First-principles data

ωB97X-D3(BJ) predicts that gaseous RhCp(vtms)⁻ (doublet, rearranged, anion of: (cyclopentadienyl)(vinyltrimethylsilane)rhodium) has a minimum interatomic separation between Rh and C of 2.068 Å.